When CO adsorbed on dehydrated a-SiO₂ with strained, exposed Si sites and a free OH density of 1.4 nm⁻² (coverage 0.69 per nm², reacted: its C on 1 O and 1 Si, inserted into a surface bond, and in the surface 1 Si-O bond opened) is calculated with r²SCAN+rVV10 (remark: this method missed its lab check; one small patch, and a learned potential made the glass; the surface is metastable, as it has a lower form; other products may be lower), the reactive adsorption energy from the gas (negative if exothermic) is -0.68 eV.

We ran ωB97M-V/C-PCM//B3LYP-D4 on the aqueous etch step in which H2O cleaves the Ge-Ge bond of Ge(GeH₃)(OH)₂-GeH₃ (cluster model of Ge) with assistance from H₃PO₄ (3 further explicit waters, etchant at 1 mol/L, direct path with no adduct) (remark: this method missed its lab check; ωB97M-V's barriers for Ge and SiGe are far above those from measured etch rates) and found that its free energy of activation ΔG_act (25 °C, max. rise from reactants or any prior minimum) is 152.0 kJ/mol and its log10 of the per-bond transition state theory rate in s⁻¹ at 25 °C in 1 M etchant is -13.8.

We ran DFT (r2SCAN) on an In atom (bonded to 5 O; 2.68 Å from the defect) at interstitial H (charge -1; as H on metal; nearest metals In at 1.9 Å, In at 1.9 Å, In at 2.7 Å, In at 2.7 Å and In at 3.4 Å) in In₂O₃ in the amorphous phase (remark: such values missed their lab check, which had only other elements; a learned potential made the glass; usually not the lowest form at this charge; includes a lasting rearrangement of the glass) and found that its C_Q(¹¹⁵In) is 192 MHz and its quadrupole asymmetry parameter η is 0.01.

When the reaction HfCp(NMe2)3 → C11H22HfN3* + H* (by C-H scission; HfCp(NMe2)3 = (cyclopentadienyl)tris(dimethylamido)hafnium) at a full inhibitor layer of ethanol (bound by EtOH → C2H5O* + ½ H2; 4.7 per nm²), less one molecule per cell, on clean copper (111) surface (1.48 nm² cell, gas at 10 Pa) is calculated with transition-state theory on rev-vdW-DF2//r²SCAN+rVV10 (remark: not checked against measurements; assumes that the H is carried off; the inhibitors move aside, over an unknown barrier; with estimated vibrations), the log10 of the net rate per site in s⁻¹ at 150 °C, ignoring competing reactions is -9.0, the log10 of the net rate per site in s⁻¹ at 250 °C, ignoring competing reactions is -7.8 and the log10 of the net rate per site in s⁻¹ at 350 °C, ignoring competing reactions is -6.9.

When a (111) slab of HfSi (hafnium monosilicide) in Pnma, orthorhombic (outer planes as cut: Hf/Si/Hf/Hf at depths of 0.0/0.1/0.4/0.7 Å, axes: 6.9 × 3.8 × 5.2 Å) is calculated with RPBE//rev-vdW-DF2 (remark: not checked against measurements), the WF is 3.79 eV.

When Ga on Zn's site next to N on O's site in InGaZnO4 in P2/m (with its cations ordered, in its lowest form at each charge) is calculated with DD-r²SCAN (remark: not checked against measurements), the V_rel (q = +1, E_F = VBM) is 2.8 Å³ and the relaxation volume (charge state +1, electron reservoir at the CBM) is 6.4 Å³.

When Al bearing 2 CH₃CH(CH₂)CH₃ ligands, adsorbed on the mixed Al–Ni-terminated (110) facet of NiAl is calculated with optB88-vdW//rev-vdW-DF2 (remark: the same calculation in rev-vdW-DF2 missed its lab check), the E_form (ref. Al(s), CH₄(g), H₂(g)) is 3.44 eV.

When Pt₈In₂As in P4/mmm, tetragonal (r2SCAN structure) is calculated with HSE06 + Boltzmann transport with a constant relaxation time (remark: the same calculation in r2SCAN missed its lab check on Hall coefficients for a constant mean free path), the weak-field ordinary Hall coefficient at 295 K with the magnetic field along the a axis is 5.10 ×10⁻¹⁰ m³/C, the ordinary Hall resistivity per unit field ρ_H/B at 295 K for weak B along c (negative for electron-like conduction) is 8.70 ×10⁻¹⁰ m³/C and the orientationally averaged weak-field ordinary Hall coefficient at 295 K is 6.30 ×10⁻¹⁰ m³/C.

When Ag single atom on a free-standing 1H-MoSe₂ monolayer with a single O-for-Se substitution in the top Se layer is calculated with RPBE on r²SCAN+rVV10 geometries (remark: not checked against measurements), the penetration barrier from above, relative to the landing site is 4.44 eV and the penetration barrier from below, relative to the landing site is 4.49 eV.

We ran r²SCAN+rVV10 on non-polar orthorhombic (Pbcn) HfO2 with Al on 6.25% of the cation sites, Ti on 3.12% of the cation sites and compensating vacancies on 1.56% of the O sites (stress-free, one quasi-random Hf29Al2TiO63 cell) (remark: not checked against measurements) and found that its relative energy (polar Pca2_1 phase = 0) is 45.0 meV per formula unit.

We ran HISS + transition-state theory with a kT/h prefactor on a twofold-coordinated N with a dangling bond (bonded to two Si) near the Si₃N₄/Si(001) interface (1.6 Å into the amorphous Si3N4 from interface 2, total charge +1, reaction: N-H → bare N + H in a nearby bond) (remark: one path at one site in one model; a carrier stays in the bands, so the reacting atoms have another charge; not checked against measurements) and found that its log10(k_forward [s⁻¹]), ZPE included, at 125 °C is -30.3 and its log10(k_forward [s⁻¹]), ZPE included, at 400 °C is -12.4.

When LiTaO₃ (lithium tantalate) in R3c, rhombohedral (LiNbO3-type structure, in shear on (0001) along [-1100], other stresses relaxed) is calculated with DFT (r2SCAN), the lowest phonon frequency at 10.5% shear strain (small-supercell wavevectors, translational modes excluded, negative if imaginary) is 3.13 THz and the lowest phonon frequency at 14% shear strain (small-supercell wavevectors, translational modes excluded, negative if imaginary) is 2.82 THz.

When an O atom (neighbours Zn at 1.97 Å (which has 4 O), Zn at 1.97 Å (4 O), In at 2.08 Å (5 O), Zn at 2.19 Å (5 O)) in a-InGaZnO (In:Ga:Zn = 5:1:6) (defect-free, quenched sample 2, 1 eV broadening, energy scale calibrated to ZnO's measured peak) is calculated with LAK with a full core hole on r²SCAN geometries (remark: such values missed their lab check; a learned potential made the glass), the O K-edge onset energy (σ = 0.25 Mb) is 531.51 eV, the center of gravity of the O K-edge absorption from 528 to 548 eV is 538.47 eV, the O K-edge XANES peak energy (peak 1 of 4) is 532.9 eV, the O K-edge XAS peak position (peak 2 of 4) is 537.4 eV, the energy of the 3rd of 4 absorption maxima at the oxygen K edge is 542.1 eV and the photon energy of the 4th of 4 absorption maxima at the oxygen K edge is 546.0 eV.

We ran PBEsol at r²SCAN's lattice on a nearest-neighbor Hᵢ–C(Al) pair in alpha-aluminium oxide (charge 0, C3 symmetry, local vibrational mode: the 3rd highest of 4) (remark: its lab check passed, but had no case like this) and found that its harmonic vibrational wavenumber is 997 cm⁻¹.

We ran B2GP-PLYP-D3(BJ)//ωB97X-D3(BJ) on the gas-phase dissociative electron attachment e⁻ + Ru(CO)4(NCMe) → Ru(CO)3(NCMe)⁻ + CO (NCMe: acetonitrile) (remark: not checked against measurements) and found that its 0 K thermochemical threshold energy is 0.32 eV.

When the conversion of surface-bound Al(CH₃)₃ and RuCl₂(CO)₃ into surface-bound Al(CH₃)₃Cl and RuCl(CO)₃ on Ru(0001) is calculated with r²SCAN+rVV10//rev-vdW-DF2 (remark: the same calculation in rev-vdW-DF2 missed its lab check; only an estimate, as no saddle converged; further bonds break past the saddle), the E_act vs. separately adsorbed reactants is 0.59 eV.

We ran ωB97M-V//r²SCAN+rVV10 on AlCl3 adsorbed on bare amorphous HfO2 (coverage 0.84 per nm², intact) (remark: not checked against measurements; one small patch, and a learned potential made the glass; counts from the monomer, though the vapour can be largely dimers) and found that its energy of adsorption, negative when adsorption is favorable is -3.79 eV.

We ran PBE0-D3(BJ)//ωB97X-D3(BJ) on the gas-phase dissociative ionization e⁻ + WOCl4(NHMe2) → WOCl3(NHMe2)⁺ + Cl + 2 e⁻ (remark: not checked against measurements) and found that its 0 K thermochemical threshold energy is 9.89 eV.

When gaseous MoOCl(OMe) (name: chloro(methoxo)oxomolybdenum) is calculated with binary-encounter-Bethe (BEB) theory on Hartree-Fock orbitals with an ωB97M-V threshold (remark: not checked against measurements; Hartree-Fock's electronic state may differ from DFT's), the total electron ionization (EI) cross-section maximum is 12.4 Å² and the electron kinetic energy at the ionisation cross-section peak (E_peak) is 84 eV.

When the rutile phase of TiO₂ ((111) film at +1% biaxial strain, space group C2/c, the ideal rutile cell's axes a ≤ b) is calculated with r²SCAN+rVV10 (remark: not checked against measurements; its symmetry isn't settled; undoped rutile TiO2 comes out much too soft), the ionic polarisation using formal charges is 0.0 μC/cm².

When an O atom (bonded to 2 In and 1 Ga; 3.65 Å from the defect) at an O vacancy holding one H (charge +1; as H on metal; the missing O was bonded to 3 In and 1 Ga; nearest metals Ga at 1.7 Å, In at 2.2 Å, In at 2.5 Å, Ga at 3.3 Å and In at 3.4 Å) in amorphous In-Ga oxide (In:Ga = 3:1) is calculated with LAK on r²SCAN geometries (remark: such values missed their lab check; a learned potential made the glass), the ¹⁷O C_Q is 4.27 MHz.

We ran DD-PBE0 on HSE06 geometries on the point defect La(Hf) in ordered Hf₀.₅Zr₀.₅O₂ in Pc, monoclinic (polar orthorhombic phase, Hf and Zr in alternate (001) planes, charge +2, spin 3/2, about C1 symmetry, nucleus: La with 8 O at 2.29 to 2.95 Å, part of the defect, 4.66 Å from the atom with the most spin) (remark: a lower, rearranged state exists; the defect's images may have set the spin's place; the isotropic part lacks core polarization) and found that its isotropic hyperfine constant a_iso of ¹³⁹La is 44.9 MHz and its anisotropic ¹³⁹La hyperfine coupling constant b (A∥ = a + 2b) is 13.5 MHz.

We ran optB88-vdW//rev-vdW-DF2 on Rh(CH₂CHCH₂)₂(CH₂CHCH)(a) → Rh(CH₂CHCH₂)₂(a) + CH₂CHCH(a) on the rhodium (111) surface (remark: the same calculation in rev-vdW-DF2 missed its lab check; the saddle has no imaginary mode on a rigid slab) and found that its energy barrier for the surface reaction from the adsorbed initial state is 0.17 eV.

We ran ωB97M-V//r²SCAN+rVV10 on the reaction ScI2* + F* → Sc vacancy + ScFI2(g) at a top Sc atom (originally bonded to 6 F) on ScF₃(100) surface at a six-coordinate site (1.62 nm² cell) (remark: not checked against measurements; includes a rearrangement of the surface; the vacancy's form may be peculiar to r2SCAN+rVV10) and found that its etch product desorption energy is 4.98 eV.

When a C atom (bonded to 3 H and C; one of 6 alike) of intact adsorbed SiH2(NHtBu)2 on Si-terminated bare CoSi₂(111) surface (outermost trilayer Si-Co-Si) (coverage 0.91 per nm²) is calculated with PBEsol ΔSCF on r²SCAN+rVV10 geometries (remark: not checked against measurements; at best metastable, as a reacted form is lower), the core-level C 1s binding-energy shift (relative to C bonded to 3 H and C in gaseous SiH2(NHtBu)2, after adding the adsorbate-free surface's work function) is -0.47 eV.

When the reaction Si-H* + Hf(MeCp)2Me(OMe) → Si-OMe* + HfH(MeCp)2Me (Hf(MeCp)2Me(OMe) = methoxo(methyl)bis(methylcyclopentadienyl)hafnium) on Si(100)-(2×1), with one H on each dimer atom (1.18 nm² cell) is calculated with ωB97M-V//r²SCAN+rVV10 (remark: not checked against measurements), the energy of the separated products relative to the separated reactants is 0.59 eV.

When the reaction N-H* + Ti(NMe2)4 → N-Ti(NMe2)3* + HNMe2 (Ti(NMe2)4 = tetrakis(dimethylamido)titanium) at a full inhibitor layer of acetic acid (bound by AcOH + NH2* → C2H3O2* + NH3; 4.3 per nm²), less one molecule per cell, on amorphous Si₃N₄ with 4.3×10¹⁴ cm⁻² NH₂ and 4.3×10¹⁴ cm⁻² NH (1.16 nm² cell, gas at 10 Pa) is calculated with transition-state theory on HSE06-D3(BJ)//r²SCAN+rVV10 (remark: not checked against measurements; from a constrained structure, not a true saddle; its edge-sharing tetrahedra may be unusually reactive; one patch of a glass that a learned potential made; the slab has a lower form; with estimated vibrations), the log10 of the net rate per site in s⁻¹ at 150 °C, ignoring competing reactions is -6.3, the log10 of the net rate per site in s⁻¹ at 250 °C, ignoring competing reactions is -5.9 and the log10 of the net rate per site in s⁻¹ at 350 °C, ignoring competing reactions is -5.6.

We ran DD-PBE0 on (O₂)_i in amorphous In–Ga–Zn–O (In:Ga:Zn = 2:1:1) (at a site beside a void where it rests at charge 0 as a triplet O2 molecule, with O bonded to Zn at 2.43 Å, and O bonded to no metal, Fermi level at the conduction band minimum, against O2 gas) (remark: a learned potential made the glass; not checked against measurements, and a related check on crystals missed; without dispersion; one site in one model) and found that its energy required to form the defect in charge state 0 is 0.45 eV, its energy required to form the defect in charge state -1 is -0.03 eV and its energy required to form the defect in charge state -2 is -1.22 eV.

We ran ωB97M(2)//PBE0-D3(BJ) on the gas-phase reaction [Sc(OH)3]2 → 2 Sc(OH)3 (remark: not checked against measurements) and found that its Δ_dissH(298 K) is 273.7 kJ/mol.

We ran rev-vdW-DF2 on the reaction MoO2F* → MoO2* + F* on Mo(321) (remark: this method puts whole depositions too far uphill) and found that its reaction energy with each species adsorbed separately is -0.98 eV.

We ran r²SCAN+rVV10 on tetragonal (P42/nmc) Hf₀.₅Zr₀.₅O₂:Gd with Gd at a cation-site fraction of 6.25% and compensating V_O at an O-site fraction of 1.56% (clamped to the polar phase's (001) plane at -1% biaxial strain, in its own lowest orientation, one quasi-random Hf15Zr15Gd2O63 cell) (remark: the tetragonal cell is distorted, and is tetragonal only on average) and found that its mean Bader charge on Gd atoms is 2.22 e, its mean Bader charge on Hf atoms is 2.72 e, its mean Bader charge on Zr atoms is 2.70 e and its mean Bader charge on O atoms is -1.36 e.

We ran r²SCAN-D4//ωB97X-D3(BJ) on the gas-phase dissociative electron attachment e⁻ + SiHFCl → SiHF⁻ + Cl (remark: not checked against measurements) and found that its 0 K thermochemical threshold energy is 2.78 eV.